DFT results

gas-phase reaction Zr(NMe2)3(OPh) → Zr(NMe2)3 + OPh by a collision-limit estimate on r2SCAN-D4//PBE0-D3(BJ) (remark: not checked against measurements) → log10(k∞,max/s⁻¹) at 200 °C -25.9, log10(k∞,max/s⁻¹) at 300 °C -18.0, log10(k∞,max/s⁻¹) at 400 °C -12.5
gaseous AlF3(C2H4), name: (ethylene)trifluoroaluminium by ωB97M-V//ωB97X-D3(BJ) → energy change of the cation on relaxation from the neutral geometry (cation consists of weakly bound fragments) -1.80 eV
4H-SiC(0001) with all other sites capped by H, reaction C2H5* → H* + C2H4(g) (β-hydride elimination; the group's β H atom goes to the Si atom that bore the alkyl) at two neighbouring top atoms (Si-C2H5 and Si-H), 0.98 nm² simulation cell by r2SCAN+rVV10 → ZPVE correction to the activation barrier -0.14 eV, zero-point energy correction to the reaction energy to the separated products -0.18 eV
bare Ru(0001), C atom (in C14H17Ru; bonded to 2 H and 2 C; one of 2 alike) of the adsorbed product of the step Ru(EtCp)2 → C14H17Ru* + H* (Ru(EtCp)2 dissociates at a C-H bond of an ethyl's CH3), coverage 0.99 per nm² by r2SCAN on r2SCAN+rVV10 geometries (remark: the product may have lower forms; the hole is probably overscreened in this small cell; a charge-transfer final state, so the main line may lie higher) → final-state Bader charge of C, including the core-hole charge -1.08 e, ΔN_Bader of the adsorbate (core-hole state minus ground state, overestimates charge transfer) 0.64
the gas-phase ion-pair formation e⁻ + ZrCl(OMe) → ZrCl⁺ + OCH3⁻ + e⁻ by B2GP-PLYP-D3(BJ)//ωB97X-D3(BJ) (remark: not checked against measurements; a ground state's spin is unsure) → thermodynamic threshold energy at 0 K 10.35 eV
iridium, vacancy-mediated Al diffusion on the Ir sublattice, path: the lowest for long-range travel by RPBE → migration energy barrier 2.25 eV
GaAs (space group F-43m) doped with 6.9×10²⁰ cm⁻³ O occupying 3.12% of the As sublattice, periodic dopants in the neutral charge state, lattice vectors of the r2SCAN-relaxed undoped host, spin-orbit effects omitted by r²SCAN (remark: not checked against measurements; its carriers are neither clearly free nor bound) → L-valley energy relative to the conduction band minimum in the undoped host 0.409 eV
3C-SiC (F-43m) with Te on 1.56% of the C sites (7.6×10²⁰ cm⁻³), periodic array of neutral dopants, at the undoped r2SCAN lattice, no spin-orbit coupling by LAK on r2SCAN geometries (remark: not checked against measurements) → electron Fermi energy (EF − Ec) with the donors replaced by host atoms and their electrons compensated by jellium 0.631 eV
an isolated pair of neutral Ni and Ag atoms, lowest electronic state found, classical scattering by the repulsive part of the potential, by centre-of-mass energy by scalar-relativistic r2SCAN (remark: not checked against measurements) → momentum-transfer cross section at 100 eV 4.14 Å², momentum-transfer cross section at 300 eV 2.59 Å², momentum-transfer cross section at 1000 eV 1.42 Å², momentum-transfer cross section at 3000 eV 0.776 Å²
Si(100)-(2×1) with coadsorbed NH2 and H (one pair per dimer, all NH2 along one edge of the dimer row), band of the Hf-Cl stretch of Cl bonded to Hf (mixed with the motion of the slab's own bonds; the lower in wavenumber of 2 such; one mode per cell) at the reacting site after the step N-H* + HfCl4 → N-HfCl3* + HCl, slab model with a cell area of 1.2 nm² by GGA-PBEsol (remark: the product may have lower forms; less sure, as it couples to atoms that were held) → harmonic vibrational frequency 301 cm⁻¹
amorphous Si3N4 surface with 4.3 NH2 nm⁻² and 4.3 NH nm⁻², reaction [C2H3O2]* + HfCp2Me2 → Me* + [C2H3O2]Hf(C5H5)2Me (HfCp2Me2 = bis(cyclopentadienyl)dimethylhafnium) at a full inhibitor layer of acetic acid (bound by AcOH + NH2* → C2H3O2* + NH3; 4.3 per nm²), 1.16 nm² periodic slab, gas held at 10 Pa by transition-state theory on HSE06-D3(BJ)//r2SCAN+rVV10 (remark: not checked against measurements; from a constrained structure, not a true saddle; its edge-sharing tetrahedra may be unusually reactive; one patch of a glass that a learned potential made; other bonds change too; the slab has a lower form; the true top may be higher; with estimated vibrations) → log10 of the net rate per site in s⁻¹ at 150 °C, ignoring competing reactions -24.8, log10 of the net rate per site in s⁻¹ at 250 °C, ignoring competing reactions -20.6, log10 of the net rate per site in s⁻¹ at 350 °C, ignoring competing reactions -17.8
bare AlN(11-20), reaction In (adatom) + Al (top layer) → In (top layer) + Al (adatom) (incorporation of an adatom), 1.07 nm² simulation cell by HSE06-D3(BJ)//r2SCAN+rVV10 (remark: not checked against measurements) → incorporation energy (negative if favourable) 2.76 eV
amorphous Si2N2O network, one triplet O2 molecule, at the migration bottleneck of one glass model, centred 1.54 Å from the nearest atom before gas insertion, tightest contact 2.22 Å from guest O to host N by transition-state theory on r2SCAN+rVV10 (remark: not checked against measurements; a learned potential made the glass; the search can miss sites where the gas takes an electron or reacts; for the intact gas, which may also react with the glass; the gas reacts beyond the saddle; uncertain by an order of magnitude or more; a real film may be far more permeable) → base-10 logarithm of the gas permeability of that cell in mol/(m·s·Pa) at 25 °C in the dilute limit -74.0, base-10 logarithm of the gas permeability of that cell in mol/(m·s·Pa) at 200 °C in the dilute limit -52.5, base-10 logarithm of the gas permeability of that cell in mol/(m·s·Pa) at 400 °C in the dilute limit -41.6, base-10 logarithm of the gas permeability of that cell in mol/(m·s·Pa) at 900 °C in the dilute limit -30.4
a-SiO2 slab with 4.1 surface OH per nm², tris(acetylacetonato)iridium adsorbed on a full inhibitor layer of (dimethylamino)trimethylsilane (bound by SiMe3(NMe2) + H* → SiC3H9* + C2H7N; 2.8 per nm²), less one molecule per cell,, 1.45 nm² periodic slab model by transition-state theory on r2SCAN+rVV10 (remark: not checked against measurements; one patch of a glass that a learned potential made; the slab has a lower form; with estimated vibrations) → Arrhenius activation energy of molecular desorption at 250 °C 0.69 eV, log10(ν_des / s⁻¹) for desorption of the intact molecule at 250 °C 18.9, log10 of the first-order rate constant for molecular desorption in s⁻¹ at 150 °C 10.7, log10 of the first-order rate constant for molecular desorption in s⁻¹ at 250 °C 12.3
Al(dmap)(CH3)2 adsorbed on Al-terminated θ-CuAl2(001), dmap: 1-dimethylamino-2-propoxide by detailed balance with unit sticking on rev-vdW-DF2 (remark: this method missed its lab check on binding energies) → desorption rate constant at 200 °C, log10(k/s⁻¹) 1.8, desorption rate constant at 300 °C, log10(k/s⁻¹) 4.7, desorption rate constant at 400 °C, log10(k/s⁻¹) 6.7
perovskite modification of CaTiO3, fully relaxed Pnma, axes apc ≤ bpc ≤ cpc, single-domain response at 0 K and constant strain by r2SCAN+rVV10 with its own Born charges and ε∞ (remark: this method missed its lab check; a very soft mode makes the permittivity uncertain along one axis; functionals disagree over twofold along one direction; the soft mode is very sensitive to the pseudopotentials; r2SCAN+rVV10 overestimates undoped CaTiO3's permittivity) → static εr (E ∥ a) 274, static permittivity in the b direction 560, static k value in the c direction 560